Calculated properties

Q: What does N12 give for Ca4S3 in R-3m?
A: The density of states within about 0.2 eV of the Fermi level is 0.211 states/eV per atom.

Task: estimate the r2SCAN+D4 result for a neutral gold vacancy (V_Au) (site 2 of 4) in Au₇Ag₃ in P1̄ (30-atom host supercell) (remark: doubtful).
Answer: density of states within about 0.4 eV of the Fermi level 0.248 states/eV per atom

Task: estimate the r2SCAN+SOC result for the (101) surface of Sc3AuIn2 in P4/mmm (12.7 Å film).
Answer: work function 3.7 eV

Q: What does HSEsol give for the Y₂Rh₂Zn(010) surface in C2/c (10.6 Å thick layer)?
A: The calculated band gap is 0.0 eV.